DFT results

Formula & Space group & Case & Theory & Result \\
\hline
RhCoNiAl3 & P4mm, #99 & - & MACE-MPA-0 (machine-learned potential) & bulk modulus B 186 GPa \\
PrMn2Ge2 & I4/mmm, #139 & - & PBEsol+DMFT & largest local d moment surviving at long times in the paramagnet 2.253 μB; max. instantaneous d moment 2.820 μB \\
Sn5Ge5Si2 & Pm, #6 & bismuth substituting for germanium (BiGe) (next to 1 Ge and 3 Sn), 1 in 10 & revTPSS & electronic density of states near the Fermi level (within about 0.4 eV) 0.174 states/eV per atom \\
Hf2V3Rh & R-3m & - & r2SCAN & cell parameter a 5.131 Å; cell parameter along the c axis 12.72 Å \\